| Crystal | Space group | System | Theory | Remark | Result |
|---|---|---|---|---|---|
| Fe4ZnGa3 | R-3m | -2.4% uniaxial strain along [1-100] | PET-OMat-S (machine-learned potential) | - | energy relative to the unstrained cell -11.06 meV/atom; uniaxial stress, positive in tension 1.098 GPa |
| brownmillerite In2Sr2O5 | - | (100) in-plane biaxial strain of -0.8% | DFT-PBEsol | - | energy relative to the unstrained cell 1.115 meV/atom; mean in-plane stress, positive in tension -1.328 GPa |
| tetragonal Rh2USi2 | No. 139 | (110) in-plane biaxial strain of +3.6% | SevenNet-l3i5 (machine-learned potential) | - | energy relative to the unstrained cell 35.35 meV/atom; mean in-plane stress, positive in tension 8.947 GPa |
| rhombohedral TiAl2MnO6 | No. 146 | +1% biaxial (0001) strain at constant perpendicular cell length | rigid-ion Morse (force field) | not the ground state | energy relative to the unstrained cell 2.974 meV/atom; mean in-plane stress, positive in tension 4.812 GPa |
| triclinic CsH5P2O8 | No. 2 | (100) in-plane biaxial strain of +1.5% | DFT-PBEsol | - | energy relative to the unstrained cell 0.134 meV/atom; mean in-plane stress, positive in tension 0.390 GPa |
| monoclinic Al2GaInP2SbAs | No. 8 | (010) in-plane biaxial strain of -1% | DFT-r2SCAN | - | energy relative to the unstrained cell 2.337 meV/atom; mean in-plane stress, positive in tension -1.503 GPa |
| tetragonal MnNiSrGe2 | No. 119 | -1.5% biaxial (110) strain at constant perpendicular cell length | MACE-MPA-0 (machine-learned potential) | - | energy relative to the unstrained cell 4.510 meV/atom; mean in-plane stress, positive in tension -2.695 GPa |
| 15R-zinc(II) sulfide | No. 160 | +0.75% uniaxial strain parallel to [0001] | PET-OMat-S (machine-learned potential) | - | energy relative to the unstrained cell 0.424 meV/atom; uniaxial stress, positive in tension 0.895 GPa |
| trirutile lithium hexafluorotitanate | - | (100) in-plane biaxial strain of +2.4% | PET-MAD-S 1.6 (machine-learned potential) | - | energy relative to the unstrained cell 3.773 meV/atom; mean in-plane stress, positive in tension 2.273 GPa |
| Hf2ZrSn2Se10 | P-3m1 | -1% biaxial strain in the (0001) plane | r2SCAN+D3(BJ) | - | energy relative to the unstrained cell 2.431 meV/atom; mean in-plane stress, positive in tension -1.479 GPa |
| tetragonal AuRuTi4 | No. 123 | +1.2% uniaxial strain parallel to [001] | DFT-r2SCAN | doubtful | energy relative to the unstrained cell 0.677 meV/atom |
| KNaTl2Cl8 | I-4 | -3% uniaxial strain along [100] | DFT-r2SCAN | - | energy relative to the unstrained cell 1.730 meV/atom; uniaxial stress, positive in tension -0.591 GPa |
| In3Ga2AsSb4 | R3m | +1% biaxial strain in the (0001) plane, other dimensions held | PET-OMAD-S (machine-learned potential) | - | energy relative to the unstrained cell 1.986 meV/atom; mean in-plane stress, positive in tension 1.024 GPa |
| rhombohedral GeSb2S4 | No. 160 | (0001) in-plane biaxial strain of +1.6% | rev-vdW-DF2 | - | energy relative to the unstrained cell 3.287 meV/atom; mean in-plane stress, positive in tension 1.486 GPa |
| orthorhombic silver metasilicate (Ag2SiO3) | No. 19 | (001) in-plane biaxial strain of +1.5% | SevenNet-l3i5 (machine-learned potential) | - | energy relative to the unstrained cell 1.266 meV/atom; mean in-plane stress, positive in tension 0.965 GPa |
| rhombohedral Al4Pt2V | No. 166 | +1% uniaxial strain parallel to [1-100] | SevenNet-l3i5 (machine-learned potential) | not the ground state | energy relative to the unstrained cell 0.569 meV/atom; uniaxial stress, positive in tension 1.169 GPa |
| tetragonal Al4FeMn3 | No. 123 | -1.5% uniaxial strain parallel to [001] | PET-OMat-S (machine-learned potential) | doubtful: it relaxed to a cell whose proportions differ from the given one's by over 8% | energy relative to the unstrained cell 0.480 meV/atom; uniaxial stress, positive in tension -0.707 GPa |
| Y3InS6 | Cmc21 | -2.25% uniaxial strain along [100], other dimensions held | DFT-PBEsol | - | energy relative to the unstrained cell 5.186 meV/atom; uniaxial stress, positive in tension -3.196 GPa |
| orthorhombic Ca2CdPBi | No. 36 | -0.75% uniaxial strain parallel to [100] | SevenNet-l3i5 (machine-learned potential) | doubtful: it relaxed to a cell whose proportions differ from the given one's by over 8% | energy relative to the unstrained cell 0.206 meV/atom; uniaxial stress, positive in tension -0.321 GPa |
| orthorhombic W2B3 | No. 44 | (100) in-plane biaxial strain of -0.5% | SevenNet-0 (machine-learned potential) | - | energy relative to the unstrained cell 0.491 meV/atom; mean in-plane stress, positive in tension -1.598 GPa |
| Cu2ZnSnSe2Te2 | C2 | +1.5% uniaxial strain along [001] | DFT-r2SCAN | - | energy relative to the unstrained cell 0.762 meV/atom; uniaxial stress, positive in tension 0.668 GPa |
| tetragonal RaLi2GeSe4 | No. 121 | -0.8% uniaxial strain parallel to [100] | PET-MAD-S 1.6 (machine-learned potential) | - | energy relative to the unstrained cell 0.167 meV/atom; uniaxial stress, positive in tension -0.264 GPa |
| cubic CoFeVTi | No. 216 | (001) in-plane biaxial strain of +1.6% | MACE-MPA-0 (machine-learned potential) | - | energy relative to the unstrained cell 3.149 meV/atom; mean in-plane stress, positive in tension 2.691 GPa |
| orthorhombic PtTaSi | No. 62 | (001) in-plane biaxial strain of +1.5% | MACE-MPA-0 (machine-learned potential) | - | energy relative to the unstrained cell 7.761 meV/atom; mean in-plane stress, positive in tension 5.296 GPa |